* TlAgMnSnBr6 (R3): DFT (r2SCAN) direction-averaged hole mass m_h (harmonic mean) 0.783 m_0, max. atomic spin moment m_s 4.499 μB
* HfZr3Se4H8 (R3m): DFT (r2SCAN) direction-averaged hole mass m_h (harmonic mean) 6.639 m_0, HfSeH2–ZrSeH2 mixing energy (R3m endmembers as reference) -0.395 meV atom⁻¹
* Ba2Nb2O7 (No. 12): DFT-PBEsol direction-averaged hole mass m_h (harmonic mean) 2.590 m_0, VRH shear modulus G 15.46 GPa, Young's modulus (Voigt–Reuss–Hill average) 42.31 GPa, Hill-averaged Poisson ratio 0.368, isotropic aggregate V_P 4.140 km s⁻¹
* MgCd3STe3 (No. 156): mBEEF direction-averaged hole mass m_h (harmonic mean) 0.315 m_0
* Ba4As2Se (No. 227): hybrid DFT (HSE06) (remark: doubtful) direction-averaged hole mass m_h (harmonic mean) 3.278 m_0
* AlGa3S4I4 (No. 8): rVV10 direction-averaged hole mass m_h (harmonic mean) 0.782 m_0, VRH shear modulus G 12.53 GPa, Young's modulus (Voigt–Reuss–Hill average) 31.43 GPa, highest phonon frequency at q = 0 for the cell used in the calculation 400.1 cm^-1, GaSI–AlSI mixing energy (Pmn21 endmembers as reference) 0.796 meV atom⁻¹, Hill-averaged Poisson ratio 0.254
* BaMgAsH (No. 156): r2SCAN+D3(BJ) direction-averaged hole mass m_h (harmonic mean) 0.592 m_0
* Sn2GeSi3N8 (Cc): DFT (r2SCAN) (remark: doubtful) direction-averaged hole mass m_h (harmonic mean) 1.504 m_0